hybrid DFT (HSE06) gives the (100) face of Ga$_{5}$N$_{2}$P$_{2}$As in Imm2 (3.6-Å-thick slab) a surface energy of 0.56 J/m2.

DFT (LDA) gives the (001) face of Li$_{2}$SnF$_{6}$ in P4$_{2}$/mnm (9.2-Å-thick slab) a surface energy of 0.47 J/m2.

DFT-PBEsol gives the (110) face of YScRuAg in P4mm (11.7-Å-thick slab) a surface energy of 1.40 J/m2.

SevenNet-l3i5 (machine-learned potential) gives the (100) surface of UCuSb2 in P4/nmm (6.4 Å film) a surface energy of 0.81 J/m2.

SevenNet-l3i5 (machine-learned potential) predicts that the (100) face of BaCrS$_{2}$ in P4/nmm (9.1-Å-thick slab) has a surface energy of 0.43 J/m2.

WC gives the (001) face of B1 PuSb (15.4-Å-thick slab) (remark: doubtful: it includes the strain energy of another functional's geometry) a surface energy of 0.74 J/m2.

rev-vdW-DF2 predicts that the (110) surface of NbRh2Al3 in P4/mmm (6.2 Å film) (remark: doubtful: it includes the strain energy of another functional's geometry) has a surface energy of 2.14 J/m2.

r²SCAN+rVV10 predicts that the (100) surface of PbO2 in C2/m (7.8 Å film) has a surface energy of 0.96 J/m2.

DFT (LDA) gives the (100) face of TiMo$_{6}$ in Fmmm (6.3-Å-thick slab) (remark: doubtful: it includes the strain energy of another functional's geometry) a surface energy of 3.63 J/m2.

SevenNet-0 (machine-learned potential) gives the (010) surface of TiMn2Pt3 in Cmmm (17.7 Å film) (remark: not the ground state) a surface energy of 1.29 J/m2.

hybrid DFT (HSE06) predicts that the (110) face of MgRhSb in F-43m (10.9-Å-thick slab) (remark: doubtful: it includes the strain energy of another functional's geometry) has a surface energy of 1.04 J/m2.

hybrid DFT (HSE06) gives the (11-20) face of ULa$_{2}$O$_{6}$ in P-3m1 (5.9-Å-thick slab) a surface energy of 0.64 J/m2.

DFT (LDA) predicts that the (10-10) face of Y$_{4}$Zn$_{3}$Al in R-3m (7.2-Å-thick slab) (remark: doubtful: it includes the strain energy of another functional's geometry) has a surface energy of 1.56 J/m2.

DFT-PBEsol gives the (100) face of WPt$_{5}$ in Cmmm (3.9-Å-thick slab) a surface energy of 2.36 J/m2.

r²SCAN+SOC gives the (110) surface of V3Au2 in I4/mmm (4.3 Å film) a surface energy of 1.75 J/m2.

DFT (r2SCAN) predicts that the (11-20) face of Sr$_{2}$CuGa in R3m (8.7-Å-thick slab) has a surface energy of 0.67 J/m2.

PET-MAD-S 1.6 (machine-learned potential) gives the (11-20) face of Hf$_{2}$CSb in R-3m (10.1-Å-thick slab) a surface energy of 2.01 J/m2.

HSEsol gives the (101) face of Ti$_{4}$SiBi$_{2}$ in I4/mcm (8.9-Å-thick slab) (remark: doubtful: it includes the strain energy of another functional's geometry) a surface energy of 1.59 J/m2.

hybrid DFT (HSE06) predicts that the (110) face of LuPo in Fm-3m (10.9-Å-thick slab) (remark: doubtful: it includes the strain energy of another functional's geometry) has a surface energy of 0.51 J/m2.

PET-OMAD-S (machine-learned potential) predicts that the (001) surface of PtPd4Cu4 in I4/mmm (7.4 Å film) has a surface energy of 1.80 J/m2.

DFT-PBEsol predicts that the (010) surface of MgCdZn2Se4 in Cm (10.3 Å film) has a surface energy of 0.40 J/m2.

MACE-MPA-0 (machine-learned potential) predicts that the (110) surface of Pd2Cu2Sn in C2/m (10.1 Å film) has a surface energy of 1.26 J/m2.

PET-OMat-S (machine-learned potential) predicts that the (010) face of Hf$_{5}$Zn in Cmmm (19.4-Å-thick slab) has a surface energy of 1.70 J/m2.

PET-OMAD-S (machine-learned potential) gives the (100) surface of Pd4AuSn in C2/m (4.2 Å film) a surface energy of 1.66 J/m2.

DFT (LDA) gives the (11-20) face of ordered Cd$_{0.4}$Hg$_{0.2}$Zn$_{0.4}$Se in R3m (8.3-Å-thick slab) (remark: doubtful: it includes the strain energy of another functional's geometry) a surface energy of 0.37 J/m2.

hybrid DFT (HSE06) gives the (010) surface of RuCo2Ni2Al5 in Amm2 (6.0 Å film) (remark: doubtful: it includes the strain energy of another functional's geometry) a surface energy of 2.04 J/m2.

DFT (LDA) predicts that the (100) face of BaCaCdAs$_{2}$ in Cmc2$_{1}$ (6.6-Å-thick slab) (remark: doubtful: it includes the strain energy of another functional's geometry) has a surface energy of 0.99 J/m2.

DFT-PBEsol predicts that the (100) face of Ca$_{3}$N$_{2}$ in C2/m (19.4-Å-thick slab) has a surface energy of 0.87 J/m2.

r²SCAN+D3(BJ) predicts that the (100) face of ordered CdS$_{0.4}$Se$_{0.6}$ in I-4m2 (4.2-Å-thick slab) has a surface energy of 0.45 J/m2.

hybrid DFT (HSE06) predicts that the (110) face of Mo$_{3}$Cr in P4/mmm (4.3-Å-thick slab) (remark: doubtful: it includes the strain energy of another functional's geometry) has a surface energy of 3.14 J/m2.

PET-OMAD-S (machine-learned potential) predicts that the (100) face of HfTiBi in Pnma (10.9-Å-thick slab) has a surface energy of 1.72 J/m2.

optB86b-vdW gives the (10-11) face of SrMg$_{2}$Cu$_{2}$Sn$_{2}$ in R-3m (11.5-Å-thick slab) (remark: doubtful: it includes the strain energy of another functional's geometry) a surface energy of 1.18 J/m2.